Calculated properties

With AM05, we obtain for InAl3SbAs3 (space group P3m1) (-1% biaxial strain in the (0001) plane) a theoretical min. direct gap of 0.566 eV.
With DFT-r2SCAN, we obtain for Al3Sc2In2N7 (space group I4/mmm) (+1.5% biaxial strain in the (001) plane, other dimensions held) a theoretical band-gap energy of 1.1 eV.